TaW (Cmmm, no. 65) / PBEsol + SOC / superconducting gap 0.029 meV / London penetration depth 30 nm / coherence length 3700 nm / Sommerfeld coefficient with phonon enhancement 5.1 mJ/(K² mol of formula units) / states of both spins at Fermi level 0.78 per eV per atom / plasma energy 7.6 eV
SrHfTeO6 (P-31c), at 300 K / r2SCAN meta-GGA / median free path (heat carriers) 33 nm / median speed (heat carriers) 2.4 km/s / median lifetime (heat carriers) 12 ps